DFT results

rev-vdW-DF2 predicts that the reaction Si(CH3)3(OC(CF3)(CHC(CF3)(O)))* → Si(CH3)2(OC(CF3)(CHC(CF3)(O)))* + CH3* on Ir(111) (remark: not checked against measurements) has an energy change of the surface reaction, each species adsorbed on its own of -0.79 eV. r2SCAN+rVV10 predicts that a free-standing (100) slab of monoclinic (P21/c) Hf<sub>0.5</sub>Zr<sub>0.5</sub>O<sub>2</sub> with 6 cation layers (Hf and Zr ordered on alternate planes, bare slab biaxially strained by -1.5%) (remark: the same calculation in HSE06 missed its lab check; the k-mesh can miss a band edge) has an ionisation energy I from bulk E<sub>v</sub> (mean of top and bottom faces) of 7.78 eV. transition-state theory on r2SCAN+rVV10 gives the reaction O-H* + MoO2Cl2 → O-MoO2Cl* + HCl at a full inhibitor layer of butanethiol (bound by BuSH + OH* → C4H9S* + H2O; 3.0 per nm²) on hydroxylated m-ZrO<sub>2</sub>(-111) with 4.5 × 10¹⁴ bridging OH/cm² (10 Pa gas pressure, 1.33 nm² cell) (remark: not checked against measurements; from a constrained structure, not a true saddle; the products lie above the transition state; the separated products may be too high; with estimated vibrations) a lg(r<sub>net</sub> / s⁻¹) per site, competing pathways excluded, T = 550 °C of 3.7. LAK on r2SCAN geometries gives an O atom (bonded to 3 In and 1 Zn at 2.01 to 2.34 Å) in amorphous In-Ga-Zn-O (In:Ga:Zn = 4:1:1) (quenched structure 3, no defects) (remark: such values missed their lab check; a learned potential made the glass) a nuclear quadrupole coupling constant C_Q of ¹⁷O of 2.56 MHz.